Crystal	System	Method	Remark	Result
a-HfO2 with an OH site density of 6.7 sites/nm²	reaction [C6H6N]* + Hf(NO3)4 → NO3* + [C6H6N]Hf(NO3)3 at a full inhibitor layer of aniline (bound by aniline + OH* → C6H6N* + H2O; 4.2 per nm²), in-plane cell area 1.19 nm², pressure of the gas 10 Pa	transition-state theory on HSE06-D3(BJ)//r2SCAN+rVV10	not checked against measurements; one patch of a glass that a learned potential made; with estimated vibrations	Arrhenius activation energy for product desorption into the gas phase at 250 °C 1.63 eV; log10 k_des (k_des in s⁻¹) for the gaseous product at 250 °C 5.6
a-SiO2 with an OH site density of 4.1 sites/nm²	reaction C4H7O2* + H2 → nPrCOOH + H* at a full inhibitor layer of butanoic acid (bound by nPrCOOH + OH* → C4H7O2* + H2O; 3.4 per nm²), in-plane cell area 1.45 nm², pressure of the gas 10 Pa	transition-state theory on rev-vdW-DF2//r2SCAN+rVV10	r2SCAN+rVV10 missed its lab check on layers' densities and losses; a lower path may exist; one patch of a glass that a learned potential made; the loss may only thin the layer; the saddle covers only part of the step; the slab has a lower form	log10(net TOF / s⁻¹) at 150 °C, without competing reactions -15.3; log10(net TOF / s⁻¹) at 250 °C, without competing reactions -12.0; log10(net TOF / s⁻¹) at 350 °C, without competing reactions -9.8; log10(net TOF / s⁻¹) at 450 °C, without competing reactions -8.1
amorphous Al2O3 surface with 7.2 F atoms per nm²	tetrakis(dimethylamido)hafnium adsorbed on a full inhibitor layer of aniline (bound by aniline → aniline*; 0.9 per nm²), in-plane cell area 1.11 nm², pressure of the gas 10 Pa	transition-state theory on rev-vdW-DF2//r2SCAN+rVV10	not checked against measurements; one patch of a glass that a learned potential made; the slab has a lower form; with estimated vibrations	log10 of the equilibrium fractional coverage by the intact molecule at 250 °C, ignoring reactions -5.8
clean (110) surface of tungsten	reaction ZrCp(NMe2)3 → C11H22N3Zr* + H* (by C-H scission; ZrCp(NMe2)3 = (cyclopentadienyl)tris(dimethylamido)zirconium) at a full inhibitor layer of (dimethylamino)trimethylsilane (bound by SiMe3(NMe2) → SiC5H14N* + ½ H2; 2.0 per nm²), in-plane cell area 1.48 nm², pressure of the gas 10 Pa	transition-state theory on optB88-vdW//r2SCAN+rVV10	not checked against measurements; a product has no bond to the surface, and might desorb; with estimated vibrations	log10 of the reverse rate constant in s⁻¹ at 250 °C 7.1
clean (111) surface of copper	reaction [C8H20NSi]* + Ru(EtCp)2 → EtCp* + [C8H20NSi]Ru(EtCp)* (Ru(EtCp)2 = bis(ethylcyclopentadienyl)ruthenium) at a full inhibitor layer of butyl(dimethylamino)dimethylsilane (bound by SiMe2(nBu)(NMe2) → SiC8H20N* + ½ H2; 1.3 per nm²), less one molecule per cell,, in-plane cell area 1.48 nm², pressure of the gas 10 Pa	transition-state theory on optB88-vdW//r2SCAN+rVV10	not checked against measurements; from a constrained structure, not a true saddle; with estimated vibrations	log10 of the rate constant from the adsorbed state in s⁻¹ at 250 °C -28.9
TiN(111), with a full layer of O in the places of the next N, and H on one O in three	reaction C5H13O3Si* + H2O → C5H14O3Si + OH* at a full inhibitor layer of trimethoxy(propyl)silane (bound by Si(nPr)(OMe)3 + H* → SiC5H13O2* + CH4O; 1.8 per nm²), 1.62 nm² cell, gas at 10 Pa	transition-state theory on rev-vdW-DF2//r2SCAN+rVV10	r2SCAN+rVV10 missed its lab check on layers' densities and losses; a higher saddle may lie on the way	Arrhenius activation energy of the surface reaction starting from the adsorbed state at 250 °C 2.39 eV; log10 of the rate constant from the adsorbed state in s⁻¹ at 250 °C -10.8; log10 of the reverse rate constant in s⁻¹ at 250 °C -9.3; log10 of the fraction of impinging molecules that react at 250 °C -21.0
Si(100)-(2×1), with one OH and one H on each dimer, and every OH on the same side of the row	reaction Si-H* + Hf(NEtMe)4 → Si-Hf(NEtMe)3* + HNEtMe (Hf(NEtMe)4 = tetrakis(ethylmethylamido)hafnium), 1.18 nm² cell	r2SCAN+rVV10	crowded by its periodic images	H–N separation at the saddle point for the bond that forms 1.31 Å; Hf–Si separation at the saddle point for the bond that forms 4.43 Å; Si–H separation at the saddle point for the bond that breaks 1.86 Å; lower bound on the saddle-point imaginary frequency 957 cm^-1
clean (0001) surface of ruthenium	reaction HfCp(NMe2)3 → Hf(C5H5)(NMe2)2* + NMe2* (HfCp(NMe2)3 = (cyclopentadienyl)tris(dimethylamido)hafnium) at a full inhibitor layer of butyl(dimethylamino)dimethylsilane (bound by SiMe2(nBu)(NMe2) → SiC8H20N* + ½ H2; 1.9 per nm²), in-plane cell area 1.57 nm²	optB88-vdW//r2SCAN+rVV10	not checked against measurements; a product has no bond to the surface, and might desorb; other bonds change too; the inhibitors move aside, over an unknown barrier	reaction energy from the separated reactants to the adsorbed products 0.23 eV
bare Mo(110)	reaction Mo(cht)(CO)3 → Mo(cht)(CO)2* + CO* (Mo(cht)(CO)3 = tricarbonyl(cycloheptatriene)molybdenum) at a full inhibitor layer of acetic acid (bound by AcOH → C2H3O* + O* + ½ H2; 3.9 per nm²), less one molecule per cell,, 1.54 nm² cell, gas at 10 Pa	transition-state theory on optB88-vdW//r2SCAN+rVV10	not checked against measurements; a higher saddle may lie on the way; with estimated vibrations	Arrhenius activation energy of the surface reaction starting from the adsorbed state at 250 °C 0.40 eV; log10 of the rate constant from the adsorbed state in s⁻¹ at 250 °C 9.2; log10 of the reverse rate constant in s⁻¹ at 250 °C 8.8; log10 of the forward rate per site in s⁻¹ at 250 °C, ignoring the reverse reaction 4.1
dimerized (100) face of Si0.5Ge0.5 (2×1 reconstruction, every dimer atom singly H-terminated)	reaction Si-H* + MoOCl4 → Si-Cl* + MoHOCl3, in-plane cell area 1.22 nm²	r2SCAN+rVV10	this method missed its lab check on barriers; a higher saddle may lie on the way; a lower path may exist; one random arrangement of the alloy	transition-state energy relative to the separated reactants -0.02 eV
amorphous Si3N4 surface with 4.3 NH2 nm⁻² and 4.3 NH nm⁻²	reaction N-H* + HfCl4 → N-HfCl3* + HCl at a full inhibitor layer of (3-aminopropyl)triethoxysilane (bound by APTES → SiC9H22NO3* + H*; 1.7 per nm²), in-plane cell area 1.16 nm²	HSE06-D3(BJ)//r2SCAN+rVV10	not checked against measurements; its edge-sharing tetrahedra may be unusually reactive; one patch of a glass that a learned potential made; other bonds change too; the reference layer relaxed to a lower form; the slab has a lower form	reaction energy from the separated reactants to the adsorbed products -1.21 eV; ΔEr for non-interacting reactants going to non-interacting products -0.36 eV
disordered RuO2 layer on Ru(0001), with 3.8 OH per nm² (a model of ruthenium's native oxide)	reaction [C4H9S]* + MoCl5 → Cl* + [C4H9S]MoCl4 at a full inhibitor layer of butanethiol (bound by BuSH + OH* → C4H9S* + H2O; 3.8 per nm²), 1.57 nm² cell, gas at 10 Pa	transition-state theory on r2SCAN+rVV10	not checked against measurements; its electronic state is in doubt; one patch of a glass that a learned potential made; with estimated vibrations	Arrhenius activation energy for product desorption into the gas phase at 400 °C 1.59 eV; log10 of the prefactor of desorption of the gaseous product in s⁻¹ at 400 °C 20.8; log10 k_des (k_des in s⁻¹) for the gaseous product at 400 °C 8.9
clean (0001) surface of cobalt	reaction HfCp2Cl2 → Hf(C5H5)2Cl* + Cl* (HfCp2Cl2 = dichlorobis(cyclopentadienyl)hafnium), in-plane cell area 0.84 nm²	rev-vdW-DF2//r2SCAN+rVV10	not checked against measurements	adsorbed-product state energy with respect to the isolated reactants (with annealing of the surface) -1.91 eV
amorphous TiO2 surface with 4.1 OH per nm², after Ru(cymene)(chd) adsorption via H transfer from O-H* to chd, giving O-Ru(cymene)(chd·H)*	H2 adsorbed, in-plane cell area 1.46 nm²	r2SCAN+rVV10	not checked against measurements; one patch of a glass that a learned potential made	E_ads of the molecule (negative = bound) -0.09 eV
AlN(0001) terminated by 75% Al-NH2 and 25% Al-NH3, following the surface step N-H(s) + MoOF4 → N-MoOF3(s) + HF	reaction MoOF3* + H2 → MoHOF2* + HF, in-plane cell area 1.00 nm²	optB88-vdW//r2SCAN+rVV10	not checked against measurements; the polar slab has an unscreened field; the precursor's own reaction is doubtful; the reference surface relaxed to a lower form	ETS − EIS, with the adsorbed state as initial state (IS) 1.42 eV; transition-state energy relative to the separated reactants 1.35 eV; reaction energy from the separated reactants to the adsorbed products 1.07 eV; ΔEr for non-interacting reactants going to non-interacting products 1.59 eV; energy of desorption of the volatile product 0.52 eV
hydroxylated monoclinic ZrO2(-111), with 4.5 bridging OH per nm², carrying the product of O-H* + Ru(EtCp)(dmpd) → O-Ru(EtCp)* + Hdmpd	reaction Ru(EtCp)* + H2 → RuH* + EtCpH, in-plane cell area 1.33 nm², pressure of the gas 10 Pa	transition-state theory on rev-vdW-DF2//r2SCAN+rVV10	not checked against measurements; a barrierless path may exist; from a constrained structure, not a true saddle; includes a rearrangement of the surface; with estimated vibrations	log10(net TOF / s⁻¹) at 150 °C, without competing reactions -24.7; log10(net TOF / s⁻¹) at 250 °C, without competing reactions -18.5; log10(net TOF / s⁻¹) at 350 °C, without competing reactions -14.4; log10(net TOF / s⁻¹) at 450 °C, without competing reactions -11.4